DFT results

formula, space group, system, method, calculated smallest direct gap [eV]
Bi2O2Se, I4/mmm, external pressure of 2.5 GPa, PBE0, 2.943